Calculated properties

With harmonic transition-state theory on RPBE//rev-vdW-DF2, we obtain for ring opening of adsorbed cyclo[C(C)CHCHC(CC)CHCH] to CHCHC(CC)CHCHCC* on Ru(0001) a log10(kf/s⁻¹) at 200 °C of 0.8, a log10(kf/s⁻¹) at 300 °C of 3.1, a log10(kf/s⁻¹) at 400 °C of 4.7 and a log₁₀ of the backward rate constant kb (s⁻¹) at 300 °C of 7.1.
Calculations on decomposition of adsorbed CCHCHC(C)C to adsorbed CCHCHCC and adsorbed atomic carbon on the Ir(211) surface with harmonic transition-state theory on RPBE//rev-vdW-DF2 yield a log10(kf/s⁻¹) at 200 °C of -2.0, a log10(kf/s⁻¹) at 300 °C of 0.8, a log10(kf/s⁻¹) at 400 °C of 2.7 and a log10(k_rev/s⁻¹) at 300 °C, per site at unit coverages of 0.7.
Calculations on the reaction Rh(acac)(CO)2* + O* → Rh(CH3C(O)CHC(CH2)O)(CO)2* + OH* on Rh(211) (acac: acetylacetonate) with harmonic transition-state theory on rev-vdW-DF2 (remark: this method missed its lab check on barriers) yield a log10(kf/s⁻¹) at 200 °C, per site at unit coverages of -0.7, a log10(kf/s⁻¹) at 300 °C, per site at unit coverages of 1.5, a log10(kf/s⁻¹) at 400 °C, per site at unit coverages of 3.1 and a log10(k_rev/s⁻¹) at 300 °C, per site at unit coverages of -1.3.
Calculations on the reaction MoO2Cl2* → MoO2Cl* + Cl* on Mo(110) precovered with 14.3 Zn per nm² (1.12 nm² cell) with harmonic transition-state theory on rev-vdW-DF2 (remark: this method missed its lab check on clean surfaces' barriers; may be too fast, as any rise to the separated fragments isn't counted) yield a log10(kf/s⁻¹) at 200 °C of 10.9, a log10(kf/s⁻¹) at 300 °C of 11.3, a log10(kf/s⁻¹) at 400 °C of 11.5 and a log10 γ at 300 °C, γ = reaction probability per gas-surface collision of 0.0.
Calculations on the CHNH* → HCN* + H* step on the Al-terminated γ-TiAl(110) slab with harmonic transition-state theory on r²SCAN+rVV10//rev-vdW-DF2 (remark: the same calculation in rev-vdW-DF2 missed its lab check on barriers; the slab's lower magnetic state isn't used) yield a log10(kf/s⁻¹) at 200 °C of 9.0, a log10(kf/s⁻¹) at 300 °C of 9.8, a log10(kf/s⁻¹) at 400 °C of 10.3 and a log10(k_rev/s⁻¹) at 300 °C, per site at unit coverages of 1.4.